Calculated properties

bixbyite In2O3, Zn substitutional on In, charge +1, spin 1, on the In site with 6 O at a mean 2.19 Å, about C2 symmetry, nucleus: In with 6 O at 2.12 to 2.27 Å, 2.27 Å from the atom with the most spin, mean of 2 alike
functional: r2SCAN on HSE06 geometries
remark: a lower, rearranged state exists; the isotropic part lacks core polarization
isotropic hyperfine coupling constant a_iso for ¹¹⁵In: -27.1 MHz
¹¹⁵In anisotropic HF coupling A_aniso (A∥ = A_iso + 2A_aniso): -1.06 MHz

ZnGaInO4 (P2/m, monoclinic), complex formed by an Al substitutional on Zn and a native O interstitial, Ga and Zn ordered in rows, charge 0, spin 1/2, about C1 symmetry, nucleus: In with 6 O at 2.16 to 2.23 Å, 3.44 Å from the atom with the most spin
functional: r2SCAN on HSE06 geometries
remark: this charge is never the stable one; the isotropic part lacks core polarization
isotropic hyperfine coupling constant a_iso for ¹¹⁵In: 2.72 MHz
¹¹⁵In anisotropic HF coupling A_aniso (A∥ = A_iso + 2A_aniso): 0.37 MHz

zinc blende InP, P monovacancy, charge +2, spin 1/2, about C3v symmetry, nucleus: In with 4 P at 2.55 to 2.59 Å, 3.99 Å from the atom with the most spin, mean of 3 alike
functional: DD-PBE0 on HSE06 geometries
remark: this charge is never the stable one; the isotropic part lacks core polarization
isotropic hyperfine coupling constant a_iso for ¹¹⁵In: 17.2 MHz
¹¹⁵In anisotropic HF coupling A_aniso (A∥ = A_iso + 2A_aniso): 2.03 MHz